Computed values

Crystal	Case	Functional	Remark	Result
HBr on chlorinated r-TiO2(110) with terminal and bridging Cl densities of 2.6 and 2.6 nm⁻²	molecular adsorption, coverage 0.87 nm⁻²	r2SCAN+rVV10	at best metastable, as a reacted form is lower in r2SCAN+rVV10	surface preparation energy (distortion to the adsorption geometry) 0.12 eV; ΔE_def of the adsorbate 0.01 eV; ΔE_int of the deformed adsorbate and slab -0.70 eV; nonlocal dispersion contribution to the adsorption energy -0.23 eV; change in zero-point vibrational energy on adsorption 0.04 eV; top harmonic vibrational wavenumber of the adsorbate 2331 1/cm
acetic acid adsorbed on Ge(100)-(2×1), with one OH and one H on each dimer, and every OH on the same side of the row	molecular adsorption, coverage 0.78 nm⁻²	r2SCAN+rVV10	-	surface preparation energy (distortion to the adsorption geometry) 0.11 eV; ΔE_def of the adsorbate 0.10 eV; ΔE_int of the deformed adsorbate and slab -1.12 eV; nonlocal dispersion contribution to the adsorption energy -0.20 eV
W(CO)6 on a-Si3N4 with 4.3 NH2 and 4.3 NH per nm²	molecular adsorption, coverage 0.86 nm⁻²	r2SCAN+rVV10	one small patch, and a learned potential made the glass; the surface is metastable, as it has a lower form; at best metastable, as a reacted form is lower in r2SCAN+rVV10	surface preparation energy (distortion to the adsorption geometry) 0.05 eV; ΔE_def of the adsorbate 0.03 eV; ΔE_int of the deformed adsorbate and slab -0.65 eV; nonlocal dispersion contribution to the adsorption energy -0.43 eV
1,2,4-triazole adsorbed on amorphous HfO2 with 6.7 OH per nm²	coverage 0.84 per nm², intact	r2SCAN+rVV10	one small patch, and a learned potential made the glass	surface preparation energy (distortion to the adsorption geometry) 0.27 eV; ΔE_def of the adsorbate 0.03 eV; ΔE_int of the deformed adsorbate and slab -1.81 eV; nonlocal dispersion contribution to the adsorption energy -0.45 eV
O2 on Si-CH3-terminated α-cristobalite SiO2(101) (4.9 Si-CH3 per nm²)	molecular adsorption, coverage 0.61 nm⁻²	r2SCAN+rVV10	at best metastable, as a reacted form is lower in r2SCAN+rVV10	surface preparation energy (distortion to the adsorption geometry) 0.02 eV; ΔE_def of the adsorbate 0.00 eV; ΔE_int of the deformed adsorbate and slab -0.15 eV; nonlocal dispersion contribution to the adsorption energy -0.11 eV; change in zero-point vibrational energy on adsorption 0.02 eV; top harmonic vibrational wavenumber of the adsorbate 1619 1/cm
BuSH adsorbed on TiN(111), with a full layer of NH in the places of the next N	molecular adsorption, coverage 1.08 nm⁻²	r2SCAN+rVV10	an idealized termination	surface preparation energy (distortion to the adsorption geometry) 0.03 eV; ΔE_def of the adsorbate 0.01 eV; ΔE_int of the deformed adsorbate and slab -0.64 eV; nonlocal dispersion contribution to the adsorption energy -0.40 eV
atomic Cl adsorbed on hydroxylated α-Al2O3(1-102), with 4.1 terminal OH and 4.1 bridging OH per nm²	coverage of 0.82 × 10¹⁴ cm⁻²	r2SCAN+rVV10	-	surface preparation energy (distortion to the adsorption geometry) 0.53 eV; ΔE_int of the deformed adsorbate and slab -1.96 eV; nonlocal dispersion contribution to the adsorption energy -0.17 eV; change in zero-point vibrational energy on adsorption 0.03 eV; top harmonic vibrational wavenumber of the adsorbate 206 1/cm
C2H4 adsorbate on a distorted, bare cubic TaN(100) slab	molecular adsorption, coverage 0.65 nm⁻²	r2SCAN+rVV10	the thin slab distorts; the surface is metastable, as it has a lower form	surface preparation energy (distortion to the adsorption geometry) 0.80 eV; ΔE_def of the adsorbate 2.62 eV; ΔE_int of the deformed adsorbate and slab -5.12 eV; nonlocal dispersion contribution to the adsorption energy -0.24 eV; change in zero-point vibrational energy on adsorption 0.01 eV; top harmonic vibrational wavenumber of the adsorbate 3022 1/cm
SiH(NMe2)3 adsorbed on Si(100)-(2×1), with one H on each dimer atom	coverage 0.85 per nm², intact	r2SCAN+rVV10	-	surface preparation energy (distortion to the adsorption geometry) 0.01 eV; ΔE_def of the adsorbate 0.03 eV; ΔE_int of the deformed adsorbate and slab -0.59 eV; nonlocal dispersion contribution to the adsorption energy -0.49 eV
PH3 adsorbed on hydroxylated β-Ga2O3(010), with 5.8 terminal OH and 5.8 bridging OH per nm²	coverage 0.73 per nm², intact	r2SCAN+rVV10	-	surface preparation energy (distortion to the adsorption geometry) 0.14 eV; ΔE_def of the adsorbate 0.03 eV; ΔE_int of the deformed adsorbate and slab -0.64 eV; nonlocal dispersion contribution to the adsorption energy -0.21 eV; change in zero-point vibrational energy on adsorption 0.07 eV; top harmonic vibrational wavenumber of the adsorbate 2451 1/cm
EtSH adsorbed on bare C54-TiSi2(001)	coverage 0.64 per nm², intact	r2SCAN+rVV10	the thin slab distorts; the surface is metastable, as it has a lower form	surface preparation energy (distortion to the adsorption geometry) 0.04 eV; ΔE_def of the adsorbate 0.01 eV; ΔE_int of the deformed adsorbate and slab -1.26 eV; nonlocal dispersion contribution to the adsorption energy -0.26 eV
NH3 adsorbed on fluorinated hexagonal La2O3(0001), with 15.0 F per nm²	coverage 0.83 per nm², intact	r2SCAN+rVV10	one of several forms of this termination; the surface is metastable, as it has a lower form	surface preparation energy (distortion to the adsorption geometry) 0.07 eV; ΔE_def of the adsorbate 0.00 eV; ΔE_int of the deformed adsorbate and slab -1.00 eV; nonlocal dispersion contribution to the adsorption energy -0.10 eV; change in zero-point vibrational energy on adsorption 0.08 eV; top harmonic vibrational wavenumber of the adsorbate 3591 1/cm
acetic acid adsorbed on bare NiAl(110)	coverage 1.08 per nm², intact	r2SCAN+rVV10	at best metastable, as a reacted form is lower in r2SCAN+rVV10	surface preparation energy (distortion to the adsorption geometry) 0.10 eV; ΔE_def of the adsorbate 0.18 eV; ΔE_int of the deformed adsorbate and slab -1.24 eV; nonlocal dispersion contribution to the adsorption energy -0.23 eV
TaCl5 adsorbed on bare Mo(110)	coverage 0.89 per nm², intact	r2SCAN+rVV10	at best metastable, as a reacted form is lower in r2SCAN+rVV10	surface preparation energy (distortion to the adsorption geometry) 0.38 eV; ΔE_def of the adsorbate 2.80 eV; ΔE_int of the deformed adsorbate and slab -7.62 eV; nonlocal dispersion contribution to the adsorption energy -0.85 eV; change in zero-point vibrational energy on adsorption 0.00 eV; top harmonic vibrational wavenumber of the adsorbate 323 1/cm
AlCl3 on a GaN(0001) slab with OH on three out of four top Ga atoms and H2O on the others	molecular adsorption, coverage 0.95 nm⁻²	r2SCAN+rVV10	the slab has an unscreened polarization field; the surface is metastable, as it has a lower form; a bond of the surface opens	surface preparation energy (distortion to the adsorption geometry) 2.14 eV; ΔE_def of the adsorbate 2.80 eV; ΔE_int of the deformed adsorbate and slab -7.89 eV; nonlocal dispersion contribution to the adsorption energy -0.41 eV; change in zero-point vibrational energy on adsorption 0.04 eV; top harmonic vibrational wavenumber of the adsorbate 422 1/cm
ZnMe2 adsorbed on Ru(0001), with a full layer of H in fcc hollows	molecular adsorption, coverage 0.99 nm⁻²	r2SCAN+rVV10	-	surface preparation energy (distortion to the adsorption geometry) 0.00 eV; ΔE_def of the adsorbate 0.01 eV; ΔE_int of the deformed adsorbate and slab -0.46 eV; nonlocal dispersion contribution to the adsorption energy -0.31 eV
H2O + bare WC(0001) (W-terminated) system	molecular adsorption, coverage 1.14 nm⁻²	r2SCAN+rVV10	-	surface preparation energy (distortion to the adsorption geometry) 0.05 eV; ΔE_def of the adsorbate 0.01 eV; ΔE_int of the deformed adsorbate and slab -0.90 eV; nonlocal dispersion contribution to the adsorption energy -0.15 eV; change in zero-point vibrational energy on adsorption 0.09 eV; top harmonic vibrational wavenumber of the adsorbate 3749 1/cm
SiF3 on clean Cu(111)	molecular adsorption, coverage 1.14 nm⁻²	r2SCAN+rVV10	-	surface preparation energy (distortion to the adsorption geometry) 0.01 eV; ΔE_def of the adsorbate 0.08 eV; ΔE_int of the deformed adsorbate and slab -2.59 eV; nonlocal dispersion contribution to the adsorption energy -0.25 eV; change in zero-point vibrational energy on adsorption 0.02 eV; top harmonic vibrational wavenumber of the adsorbate 897 1/cm
atomic O adsorbed on fluorinated monoclinic ZrO2(001), with 7.5 bridging F per nm²	coverage of 0.93 × 10¹⁴ cm⁻²	r2SCAN+rVV10	-	surface preparation energy (distortion to the adsorption geometry) 1.49 eV; ΔE_int of the deformed adsorbate and slab -3.58 eV; nonlocal dispersion contribution to the adsorption energy -0.13 eV; change in zero-point vibrational energy on adsorption 0.09 eV; top harmonic vibrational wavenumber of the adsorbate 918 1/cm
MoO2Cl2 adsorbed on a free sheet of graphene	coverage 0.77 per nm², intact	r2SCAN+rVV10	-	surface preparation energy (distortion to the adsorption geometry) 0.00 eV; ΔE_def of the adsorbate 0.00 eV; ΔE_int of the deformed adsorbate and slab -0.39 eV; nonlocal dispersion contribution to the adsorption energy -0.26 eV; change in zero-point vibrational energy on adsorption 0.01 eV; top harmonic vibrational wavenumber of the adsorbate 1025 1/cm
pyrrole adsorbed on bare β-Mo2N(001)	molecular adsorption, coverage 0.69 nm⁻²	r2SCAN+rVV10	the surface is metastable, as it has a lower form	surface preparation energy (distortion to the adsorption geometry) 0.84 eV; ΔE_def of the adsorbate 2.97 eV; ΔE_int of the deformed adsorbate and slab -5.95 eV; nonlocal dispersion contribution to the adsorption energy -0.56 eV